| Formula | System | Functional | Remark | Result |
|---|---|---|---|---|
| a-InGaZnO<sub>4</sub> (low density, 5.53 g/cc) | O atom (bonded to 3 In; 3.74 Å from the defect) at interstitial H (charge -1; as a hydroxyl; nearest metals Zn at 2.3 Å, In at 2.5 Å, In at 2.6 Å, In at 3.0 Å and Ga at 3.5 Å) | r²SCAN | not checked against measurements; a learned potential made the glass; metals trap two of the electrons, and in HSE06 such forms are almost never as stable as charge +1; includes a lasting rearrangement of the glass; without the cell's charged background, about 0.2 eV higher per unit of positive charge; with the core hole its sign may differ | initial-state O 1s core-level binding energy shift relative to the O average in the defect-free film -0.87 eV; initial-state O 1s core-level shift (CLS) from the same atom's binding energy in the pristine structure -0.35 eV |
| amorphous In-Zn-O with In:Zn = 5:1 | O atom (bonded to 3 In and 1 Zn; 2.88 Å from the defect) at interstitial H (charge +1; as a hydroxyl; nearest metals In at 2.4 Å, Zn at 2.5 Å, In at 2.6 Å, Zn at 2.9 Å and In at 3.2 Å) | r²SCAN | not checked against measurements; a learned potential made the glass; without the cell's charged background, about 0.2 eV higher per unit of positive charge; with the core hole its sign may differ | initial-state O 1s core-level binding energy shift relative to the O average in the defect-free film 0.39 eV; initial-state O 1s core-level shift (CLS) from the same atom's binding energy in the pristine structure 0.06 eV |
| amorphous In-Ga oxide (In:Ga = 3:1) | O atom (bonded to 1 In and 2 Ga; 3.28 Å from the defect) at interstitial H (charge -1; as a hydroxyl; nearest metals In at 2.6 Å, In at 2.6 Å, In at 2.7 Å, Ga at 2.8 Å and Ga at 2.9 Å) | r²SCAN | not checked against measurements; a learned potential made the glass; it may ionize in a larger cell; metals trap two of the electrons, and in HSE06 such forms are almost never as stable as charge +1; without the cell's charged background, about 0.2 eV higher per unit of positive charge; with the core hole its sign may differ | initial-state O 1s core-level binding energy shift relative to the O average in the defect-free film 0.18 eV; initial-state O 1s core-level shift (CLS) from the same atom's binding energy in the pristine structure -0.18 eV |
| amorphous In-Ga-Zn oxide (In:Ga:Zn = 2:1:2) | O atom (neighbours Zn at 1.93 Å (which has 5 O), Zn at 1.95 Å (4 O), Zn at 1.97 Å (4 O)), defect-free, quenched sample 4 | r²SCAN | not checked against measurements; a learned potential made the glass | initial-state O 1s core-level binding energy shift relative to the O average in the defect-free film 0.10 eV |
| amorphous In-Ga-O with In:Ga = 1:2 | O atom (neighbours Ga at 1.81 Å (which has 4 O), Ga at 1.90 Å (6 O), In at 2.02 Å (5 O); 2.5 Å from the defect) at an O vacancy holding one H (charge +1; as H on metal; the missing O was bonded to 2 In and 2 Ga; nearest metals Ga at 1.8 Å, Ga at 2.2 Å, In at 2.3 Å, In at 2.7 Å and Ga at 3.5 Å) | r²SCAN | not checked against measurements; a learned potential made the glass; includes a lasting rearrangement of the glass; without the cell's charged background, about 0.2 eV higher per unit of positive charge; with the core hole its sign may differ | initial-state O 1s core-level binding energy shift relative to the O average in the defect-free film -0.28 eV; initial-state O 1s core-level shift (CLS) from the same atom's binding energy in the pristine structure 0.50 eV |
| amorphous In-Ga-Zn oxide (In:Ga:Zn = 1:1:4) | O atom (bonded to 1 In and 3 Zn; 3.02 Å from the defect) at interstitial H (charge -1; as H on metal; nearest metals Zn at 1.7 Å, In at 1.9 Å, Zn at 2.5 Å, In at 2.9 Å and Zn at 3.2 Å) | r²SCAN | not checked against measurements; a learned potential made the glass; usually not the lowest form at this charge; without the cell's charged background, about 0.2 eV higher per unit of positive charge; with the core hole its sign may differ | initial-state O 1s core-level binding energy shift relative to the O average in the defect-free film -0.03 eV; initial-state O 1s core-level shift (CLS) from the same atom's binding energy in the pristine structure -0.30 eV |